bare TiN(100) versus amorphous SiO2 with 4.1 OH per nm², initial uptake of bis(cyclopentadienyl)ruthenium after the inhibitor pyridine (100 Pa; a full layer wherever it stays), precursor at 10 Pa
functional: transition-state theory on r2SCAN+rVV10 (no better than guessing on published processes)
remark: this method missed its lab check on sticking probabilities; first steps on ideal surfaces, not a film's selectivity; one patch of a glass that a learned potential made; the slab has a lower form; this approach missed its lab check on selectivity; uptake on TiN(100) may be too low
base-10 logarithm of the TiN(100)-to-SiO2 uptake rate ratio at 150 °C: -25.1
base-10 logarithm of the TiN(100)-to-SiO2 uptake rate ratio at 250 °C: -21.1
base-10 logarithm of the TiN(100)-to-SiO2 uptake rate ratio at 350 °C: -18.3